DFT results

Within transition-state theory on optB88-vdW//r2SCAN+rVV10, the reaction MoO2(acac)2 → MoO(acac)2* + O* (MoO2(acac)2 = bis(acetylacetonato)dioxomolybdenum) at a full inhibitor layer of acetylacetone (enol) (bound by Hacac → C5H7O2* + ½ H2; 2.7 per nm²) on bare W(110) (1.48 nm² cell, gas at 10 Pa) (remark: not checked against measurements; from a constrained structure, not a true saddle; other bonds change too; the inhibitors move aside, over an unknown barrier; the top may be a constrained point on the way into the layer; with estimated vibrations) is found to have an Arrhenius activation energy of the surface reaction starting from the adsorbed state at 250 °C of 1.01 eV, a decadic logarithm of the rate coefficient in s⁻¹ for reaction out of the adsorbed state at 250 °C of 2.4, a base-10 logarithm of the reverse rate coefficient in s⁻¹ at 250 °C of 3.1 and a log₁₀ of the forward reaction rate per surface site (s⁻¹) at 250 °C, back reaction ignored of -2.9.

Within transition-state theory on HSE06-D3(BJ)//r2SCAN+rVV10, the reaction [C2H6N]* + MoO2Cl2 → Cl* + [C2H6N]MoO2Cl at a full inhibitor layer of (dimethylamino)trimethylsilane (bound by SiMe3(NMe2) + F* → C2H6N* + SiC3H9F; 2.5 per nm²) on amorphous HfO2 with 6.7 F per nm² (1.19 nm² cell, gas at 10 Pa) (remark: not checked against measurements; from a constrained structure, not a true saddle; one patch of a glass that a learned potential made; the slab has a lower form; with estimated vibrations) is found to have an Arrhenius activation energy of the surface reaction starting from the adsorbed state at 400 °C of 1.28 eV, a decadic logarithm of the rate coefficient in s⁻¹ for reaction out of the adsorbed state at 400 °C of 3.7, a base-10 logarithm of the reverse rate coefficient in s⁻¹ at 400 °C of 11.0 and a log10 of the reactive uptake coefficient at 400 °C of -4.6.